{"compound": "FePt5", "space_group": "C2/m, #12", "method": "DFT (PBEsol)", "net magnetic moment μ [μB per atom]": 0.75}
{"compound": "CoPdNi2", "space_group": "P-6m2, #187", "system": "(11-20) slab, 5.1 Å thick", "method": "HSE06 hybrid DFT", "remark": "doubtful: the run may have ended in a false, metastable or unconverged electronic or spin state", "net magnetic moment μ [μB per atom]": 1.03}
{"compound": "FeIrCo4", "space_group": "Pmmm", "system": "(110) surface, 8.2 Å film", "method": "OFR2", "remark": "not the ground state", "net magnetic moment μ [μB per atom]": 1.64}
{"compound": "Cr4CuTe8", "space_group": "F-43m", "method": "DFT (PBEsol)", "net magnetic moment μ [μB per atom]": 0.78}
{"compound": "PdNi5", "space_group": "P-62m", "method": "PBEsol+SOC", "net magnetic moment μ [μB per atom]": 0.59}
{"compound": "VRu3Si2", "space_group": "P4/mmm, #123", "method": "DFT (PBEsol)", "remark": "doubtful", "net magnetic moment μ [μB per atom]": 0.03}
{"compound": "vanadium oxymonochloride", "space_group": "Pmmn, #59", "system": "2D form, 1L", "method": "rev-vdW-DF2", "net magnetic moment μ [μB per atom]": 0.67}
{"compound": "CrSCl", "space_group": "P3m1", "system": "sheet, 1 layer", "method": "HISS", "net magnetic moment μ [μB per atom]": 1.00}
{"compound": "RhCo5Ir3", "space_group": "Imm2, #44", "method": "DFT (PBEsol)", "remark": "doubtful", "net magnetic moment μ [μB per atom]": 0.15}
{"compound": "Ca4FeO5", "space_group": "I4/m, #87", "system": "(100) slab, 14.7 Å thick", "method": "HSE06 hybrid DFT", "net magnetic moment μ [μB per atom]": 0.40}
{"compound": "CrPd4", "space_group": "I4/m, #87", "method": "HSE06 hybrid DFT", "remark": "not the ground state", "net magnetic moment μ [μB per atom]": 0.73}
{"compound": "Ag5RhCo6Al4", "space_group": "Fmm2, #42", "method": "HSEsol", "net magnetic moment μ [μB per atom]": 0.63}
{"compound": "Sc6IrCo5", "space_group": "Cmmm, #65", "system": "(010) slab, 13.1 Å thick", "method": "r2SCAN meta-GGA", "net magnetic moment μ [μB per atom]": 0.19}
{"compound": "PdCo2NiGe2", "space_group": "P3m1, #156", "system": "(11-20) slab, 4.0 Å thick", "method": "DFT (PBEsol)", "net magnetic moment μ [μB per atom]": 0.53}
{"compound": "LiFeSi2O6", "space_group": "C2/c", "system": "(001) surface, 9.9 Å film", "method": "HSE06 hybrid DFT", "remark": "not the ground state", "net magnetic moment μ [μB per atom]": 0.50}
{"compound": "ordered MnNi5Al0.5Ga1.5", "space_group": "Amm2, #38", "method": "DFT (PBEsol)", "net magnetic moment μ [μB per atom]": 0.50}
{"compound": "Fe2CoNi3", "space_group": "P-3m1", "system": "(11-20) surface, 7.4 Å film", "method": "r2SCAN meta-GGA", "net magnetic moment μ [μB per atom]": 1.69}
{"compound": "Ni6Co2CuIn6", "space_group": "R-3, #148", "method": "SOGGA11", "net magnetic moment μ [μB per atom]": 0.30}
{"compound": "CrCo5", "space_group": "Cm, #8", "system": "(010) slab, 4.9 Å thick", "method": "DFT (PBEsol)", "net magnetic moment μ [μB per atom]": 1.16}
{"compound": "Mn4Pd8MgInBi2", "space_group": "C2/m", "method": "DFT (PBEsol)", "net magnetic moment μ [μB per atom]": 1.09}
{"compound": "Zr2ScIr6Co3", "space_group": "C2/m", "method": "DFT (PBEsol)", "net magnetic moment μ [μB per atom]": 0.06}
{"compound": "BaMnP2Se8", "space_group": "P-3", "system": "(10-10) surface, 10.5 Å film", "method": "HISS", "net magnetic moment μ [μB per atom]": 0.25}
{"compound": "MnPtCu2", "space_group": "I4/mmm", "method": "DFT (PBEsol)", "net magnetic moment μ [μB per atom]": 1.02}
{"compound": "MnFe2CoNi2", "space_group": "P4/mmm, #123", "method": "SOGGA", "net magnetic moment μ [μB per atom]": 1.26}